Simulation summary

glassy phosphosilicate network of composition Si₃₂P₄O₇₄ with 0.125 P atoms per Si, reaction P=O + H2O → P(OH)-OH of one molecule with one P=O bond, at one 1.45 Å bond picked as typical, with the attacked P bonded to O at 1.45, O at 1.55, O at 1.55 and O at 1.59 Å, and the double bond's O to 1 P, in the product by r2SCAN+rVV10 (remark: the glass is a bond-switching model) => net atomic charge on the attacked P (Bader) 3.78 e, double-bond O Bader charge -1.42 e, QTAIM charge of the molecule's O atom -1.39 e, AIM charge on the hydrogen atom being transferred 0.67 e